Simulation summary

Compound & Space group & System & Method & Remark & Result \\
\hline
a-GeSe & - & reaction Ge-Se + H2 → Ge-H + H-Se of one molecule with one Ge-Se bond, for cleavage of one representative 2.4 Å bond between the attacked Ge, bound to 2 Se and 2 Ge, and the leaving Se, bridging 2 Ge at 96° & rev-vdW-DF2 on r2SCAN+rVV10 geometries & barely checked against measurements; a learned potential made the glass; probably about 0.2 eV too low, to judge by coupled cluster on molecules & transition-state energy relative to the gas-phase molecule and pristine glass 2.00 eV; energy barrier relative to the most stable pre-reaction complex at the bond 1.95 eV \\
sublimation 1/2 Hf2(thd)2(OiPr)6(s) → HfC20H40O5(g) & - & molecular crystal, space group P1̄, 1 formula unit per primitive cell, disorder removed by choosing one ordered configuration & rev-vdW-DF2 & this method missed its lab check on differences between like compounds & zero-point energy change on sublimation -4.8 kJ mol⁻¹ \\
alpha-quartz SiO₂(0001) carrying 9.7 geminal silanols per square nanometre & - & band of the O-H stretch of hydrogen-bonded OH bonded to Si (the lower in wavenumber of 2 such; 2 modes per cell) at the reacting site before the step O-H* + SiMe3(NMe2) → O-SiMe3* + HNMe2, supercell cross-section 1.4 nm² & r2SCAN+rVV10 & not checked against measurements & per-cell infrared absorption intensity for light polarized normal to the surface 12 km/mol \\
β-ZrF₄(100) bearing one additional ZrF₄ unit & - & reaction Zr(THF)* + 4 F* → ZrF4(THF)(g) at the added Zr atom (originally bonded to 6 F), 1.54 nm^2 surface supercell & HSE06-D3(BJ)//r2SCAN+rVV10 & not checked against measurements & energy change on desorption of the etch product 2.17 eV \\
β-Ga2O3 & C2/m & Nb on Ga's site, on the Ga site with 6 O neighbours at a mean 2.00 Å, net spin 0 μB at charge +2 and 1 μB at charge +1 & HISS & the host also self-traps holes; such barriers missed their lab check, and real ones can be far lower & classical hole-capture energy barrier from the crossing of the configuration-coordinate curves, initial charge +1 1.37 eV; Marcus hole-capture barrier, q = +1 1.12 eV \\
Ti & P63/mmc & N migration by the interstitial mechanism, in the slowest direction, along [001] & r2SCAN+rVV10 + harmonic transition-state theory on rescaled r2SCAN geometries and vibrations & the same calculation in r2SCAN missed its lab check on diffusivities & log10 of the diffusion coefficient in m²/s at 100 °C -39.7; log10 of the diffusion coefficient in m²/s at 400 °C -24.6; log10 of the diffusion coefficient in m²/s at 800 °C -17.6; diffusion activation energy Q (from the slope of the Arrhenius plot at 400 °C) 2.51 eV; log10 D_0 (D_0 in m²/s, T = 400 °C) -5.9 \\
gaseous Mo(NMe2)3 & - & name: tris(dimethylamido)molybdenum & binary-encounter-Bethe (BEB) theory on G0W0 levels//ωB97X-D3(BJ) & not checked against measurements & electron-impact ionization rate constant (Maxwellian EEDF, T_e = 2 eV) 2.1e-15 m³/s; electron-impact ionization rate constant (Maxwellian EEDF, T_e = 3 eV) 1.2e-14 m³/s; electron-impact ionization rate constant (Maxwellian EEDF, T_e = 5 eV) 5.9e-14 m³/s; electron-impact ionization rate constant (Maxwellian EEDF, T_e = 10 eV) 2.6e-13 m³/s \\
gadolinium-doped HfO₂, antipolar orthorhombic phase (Pbca), 12.5% of cation sites doped, 3.12% of oxygen sites vacant as compensation & - & in-plane cell vectors of the polar phase's (001) plane scaled by +2% biaxial strain, own orientation of lowest energy, one special quasi-random Hf₂₈Gd₄O₆₂ cell & r2SCAN+rVV10 & - & crystal volume per cation-sublattice site 34.53 Å3; mean in-plane stress (tensile positive) 5.8 GPa \\